DFT results

reaction GeH$_{2}$(OH)$_{2}$(g) + e⁻ → GeH(OH)$_{2}$⁺(g) + H(g) + 2e⁻ / r2SCAN-D4//ωB97X-D3(BJ) (remark: not checked against measurements) / 0 K thermochemical limit for the reaction 10.91 eV
the gas-phase dissociative ionization e⁻ + nOctSH → CH3CH2CH2CH2CH2CH2CH2CH2 + SH⁺ + 2 e⁻, parent molecule: 1-octanethiol / PBE0-D3(BJ)//ωB97X-D3(BJ) (remark: not checked against measurements) / 0 K thermochemical limit for the reaction 13.46 eV
gas-phase dissociative ionization e⁻ + SiCl4(PMe3) → SiCl4 + PMe3⁺ + 2 e⁻ / PBE0-D3(BJ)//ωB97X-D3(BJ) (remark: not checked against measurements) / 0 K thermochemical limit for the reaction 7.91 eV
Ir⁻ + NO channel in DEA to Ir(NO) in the gas phase / B2GP-PLYP-D3(BJ)//ωB97X-D3(BJ) (remark: not checked against measurements; includes a large, rough spin-orbit shift) / 0 K thermochemical limit for the reaction 1.90 eV
gas-phase dissociative ionization e⁻ + SnH2(OMe) → SnH(OMe) + H⁺ + 2 e⁻ / B2GP-PLYP-D3(BJ)//ωB97X-D3(BJ) (remark: not checked against measurements) / 0 K thermochemical limit for the reaction 14.94 eV
gas-phase dissociative ionization e⁻ + Se(OH)(OEt) → Se(OEt)⁺ + OH + 2 e⁻ / ωB97M-V//ωB97X-D3(BJ) (remark: not checked against measurements) / 0 K thermochemical limit for the reaction 11.40 eV
electron ionization of gaseous RuCl₂(CO)₃ with neutral loss of RuCl₂(CO)₂ to leave CO⁺ and 2 free electrons / PBE0-D3(BJ)//ωB97X-D3(BJ) (remark: not checked against measurements) / 0 K thermochemical limit for the reaction 15.40 eV
gas-phase dissociative electron attachment e⁻ + EtCHO → CH3CH2CO⁻ + H, parent molecule: propanal / ωB97M-V//ωB97X-D3(BJ) (remark: not checked against measurements) / 0 K thermochemical limit for the reaction 3.37 eV
the gas-phase dissociative ionization e⁻ + AuCl(PH3) → AuCl⁺ + PH3 + 2 e⁻ / PBE0-D3(BJ)//ωB97X-D3(BJ) (remark: not checked against measurements) / 0 K thermochemical limit for the reaction 12.71 eV
the gas-phase dissociative electron attachment e⁻ + SnMe(NH2)3 → SnMe(NH2)2⁻ + NH2 / CCSD(T)//ωB97X-D3(BJ) (remark: not checked against measurements) / 0 K thermochemical limit for the reaction 1.36 eV
gas-phase dissociative electron attachment e⁻ + Ti(vinyl)Cl3 → TiCl3 + C2H3⁻ / B2GP-PLYP-D3(BJ)//ωB97X-D3(BJ) (remark: not checked against measurements) / 0 K thermochemical limit for the reaction 2.13 eV
gas-phase dissociative electron attachment e⁻ + BH2(vinyl) → BH(vinyl) + H⁻ / CCSD(T)//ωB97X-D3(BJ) (remark: not checked against measurements) / 0 K thermochemical limit for the reaction 3.72 eV
I atom elimination from SiH$_{2}$I$_{2}$ upon gas-phase electron capture to leave the SiH$_{2}$I⁻ anion / ωB97M-V//ωB97X-D3(BJ) (remark: not checked against measurements) / 0 K thermochemical limit for the reaction 0.78 eV
the gas-phase ion-pair formation e⁻ + SiOI2 → SiOI⁺ + I⁻ + e⁻ / r2SCAN-D4//ωB97X-D3(BJ) (remark: not checked against measurements) / 0 K thermochemical limit for the reaction 8.46 eV
gas-phase DEA channel (LiH)2 + e⁻ → LiH⁻ + LiH / r2SCAN-D4//ωB97X-D3(BJ) (remark: not checked against measurements) / 0 K thermochemical limit for the reaction 1.54 eV
dissociative (e,2e) reaction of gas-phase MgCl(OH) leading to neutral Mg(OH) and the Cl⁺ ion / r2SCAN-D4//ωB97X-D3(BJ) (remark: not checked against measurements) / 0 K thermochemical limit for the reaction 17.76 eV